| formula | theory | remark | energy of the substitutional Cu above the most stable state of Cu there [eV] | energy of the pair of substitutional Cu and a vacancy on Rh sites above the most stable state of Cu there [eV] | energy of the Cu interstitial or interstitialcy above the most stable state of Cu there [eV] |
|---|---|---|---|---|---|
| Cu diffusion along the Σ7 (321)[-111] symmetric tilt grain boundary in fcc Rh | RPBE | the same calculation in r2SCAN missed its lab check | 0.00 | 0.90 | 0.84 |